Computed values

Calculations on MnCoNi2 in Pmmm (+1.5% biaxial strain in the (001) plane, other dimensions held) with PBEsol yield a magnetic moment of 0.00 μB per atom. With LDA, we obtain for Pb4SnSeTe4 in I4/mmm an electron effective mass of 0.17 electron masses. With optB88-vdW, we obtain for NaZnAs in P63/mmc a theoretical band gap of 0.43 eV. Calculations on N₅Sc₄Zr in I4/m, #87 (on the lattice of Y4ZrN5) with r²SCAN+SOC yield a theoretical band gap of 0.00 eV.